Relaxed structures from a DFT study of CoCp2 adsorbed on Si(111), with one H on each top Si atom

They can include metastable forms and reference structures, such as a clean host or a free molecule. Learned potentials proposed many of the starting structures, and made any amorphous part.

A slab (C10CoH28Si54, net moment 1 μB), relaxed in r2SCAN+rVV10 with the first 27 atoms held:
93
Lattice="11.531 0 0 -5.7655 9.9862 0 0 0 31" pbc="T T F"
H 1.922 1.11 5
H 5.766 1.11 5
H 9.609 1.11 5
H 0 4.438 5
H 3.844 4.438 5
H 7.687 4.438 5
H -1.922 7.767 5
H 1.922 7.767 5
H 5.766 7.767 5
Si 1.922 1.11 6.496
Si 5.766 1.11 6.496
Si 9.609 1.11 6.496
Si 0 4.438 6.496
Si 3.844 4.438 6.496
Si 7.687 4.438 6.496
Si -1.922 7.767 6.496
Si 1.922 7.767 6.496
Si 5.766 7.767 6.496
Si 0 0 7.28
Si 3.844 0 7.28
Si 7.687 0 7.28
Si -1.922 3.329 7.28
Si 1.922 3.329 7.28
Si 5.766 3.329 7.28
Si -3.844 6.657 7.28
Si 0 6.657 7.28
Si 3.844 6.657 7.28
Si 0.001 0 9.629
Si 7.688 -0.001 9.628
Si -1.921 3.327 9.629
Si 1.922 3.328 9.628
Si 5.767 3.33 9.63
Si -3.844 6.657 9.63
Si 0.003 6.656 9.626
Si 3.846 6.657 9.63
Si -1.92 9.984 9.627
Si 0.002 2.217 10.414
Si 3.846 2.216 10.406
Si 7.689 2.217 10.412
Si -1.918 5.547 10.407
Si 1.925 5.546 10.412
Si 5.768 5.547 10.422
Si -3.84 8.876 10.409
Si 0.003 8.872 10.41
Si 3.845 8.876 10.411
Si 0.003 2.217 12.767
Si 3.846 2.213 12.754
Si 7.69 2.216 12.764
Si -1.914 5.548 12.756
Si 1.924 5.547 12.762
Si 5.769 5.55 12.78
Si -3.838 8.876 12.759
Si 0.004 8.869 12.759
Si 3.844 8.877 12.761
Si 1.927 1.107 13.524
Si 5.767 1.101 13.514
Si 9.613 1.107 13.528
Si 0.005 4.436 13.525
Si 3.843 4.428 13.52
Si 7.702 4.436 13.518
Si -1.918 7.764 13.524
Si 1.928 7.764 13.528
Si 5.77 7.779 13.525
H 1.937 1.105 15.022
H 5.757 1.083 15.009
H 9.61 1.106 15.026
H 0.002 4.44 15.022
H 3.82 4.399 15.018
H 7.736 4.434 15.015
H -1.918 7.761 15.021
H 1.93 7.764 15.025
H 5.773 7.812 15.02
H 5.767 5.49 15.938
H 7.219 2.463 16.448
C 5.771 5.65 17.004
H 4.626 2.093 17.07
C 6.807 2.472 17.445
H 7.922 6.097 17.428
H 3.613 5.378 17.541
C 5.421 2.27 17.778
C 6.911 5.989 17.79
C 4.62 5.604 17.854
Co 6.051 4.156 18.375
C 7.529 2.676 18.642
H 8.585 2.879 18.723
C 6.489 6.022 19.139
C 5.289 2.373 19.178
C 5.066 5.801 19.176
H 4.371 2.305 19.741
C 6.581 2.694 19.708
H 7.119 6.193 19.999
H 4.457 5.772 20.067
H 6.806 2.875 20.748

A slab (C10CoH28Si54, net moment 1 μB), relaxed in r2SCAN+rVV10 with the first 27 atoms held:
93
Lattice="11.531 0 0 -5.7655 9.9862 0 0 0 31" pbc="T T F"
H 1.922 1.11 5
H 5.766 1.11 5
H 9.609 1.11 5
H 0 4.438 5
H 3.844 4.438 5
H 7.687 4.438 5
H -1.922 7.767 5
H 1.922 7.767 5
H 5.766 7.767 5
Si 1.922 1.11 6.496
Si 5.766 1.11 6.496
Si 9.609 1.11 6.496
Si 0 4.438 6.496
Si 3.844 4.438 6.496
Si 7.687 4.438 6.496
Si -1.922 7.767 6.496
Si 1.922 7.767 6.496
Si 5.766 7.767 6.496
Si 0 0 7.28
Si 3.844 0 7.28
Si 7.687 0 7.28
Si -1.922 3.329 7.28
Si 1.922 3.329 7.28
Si 5.766 3.329 7.28
Si -3.844 6.657 7.28
Si 0 6.657 7.28
Si 3.844 6.657 7.28
Si 3.845 -0.001 9.629
Si 7.689 -0.001 9.629
Si -1.921 3.328 9.629
Si 1.924 3.329 9.627
Si 5.767 3.329 9.628
Si -3.842 6.657 9.629
Si 0.001 6.656 9.629
Si 3.846 6.656 9.627
Si -5.764 9.985 9.629
Si 0.005 2.218 10.409
Si 3.848 2.218 10.41
Si 7.689 2.218 10.412
Si -1.918 5.546 10.414
Si 1.926 5.546 10.41
Si 5.769 5.546 10.412
Si -3.84 8.875 10.414
Si 0.003 8.874 10.41
Si 3.847 8.873 10.411
Si 0.007 2.219 12.758
Si 3.849 2.22 12.76
Si 7.689 2.22 12.764
Si -1.919 5.546 12.766
Si 1.93 5.545 12.761
Si 5.77 5.546 12.763
Si -3.839 8.873 12.766
Si 0.002 8.873 12.76
Si 3.85 8.87 12.762
Si 1.93 1.108 13.52
Si 5.768 1.104 13.52
Si 9.616 1.106 13.506
Si 0.008 4.437 13.52
Si 3.851 4.436 13.527
Si 7.691 4.438 13.53
Si -1.917 7.764 13.528
Si 1.925 7.764 13.52
Si 5.773 7.762 13.529
H 1.938 1.115 15.018
H 5.757 1.096 15.018
H 9.621 1.105 15
H 0.02 4.439 15.018
H 3.85 4.434 15.024
H 7.689 4.441 15.026
H -1.912 7.765 15.025
H 1.915 7.757 15.018
H 5.775 7.758 15.026
H 7.62 1.905 16.347
H -1.552 3.202 16.445
H 3.574 8.949 16.37
H 0.098 0.378 16.472
C 8.129 2.225 17.243
C 11.069 0.026 17.326
C 9.391 2.9 17.299
C 4.094 9.245 17.268
Co 9.587 1.097 18.254
C 7.731 1.968 18.57
C 3.661 9.041 18.592
C -0.091 0.194 18.692
C -1.819 3.16 18.664
H 6.849 1.427 18.877
H 2.753 8.545 18.897
H -0.932 3.657 19.024
H 0.774 0.725 19.055
C 8.72 2.533 19.451
C 4.631 9.636 19.476
H 8.696 2.489 20.53
H 4.571 9.649 20.554
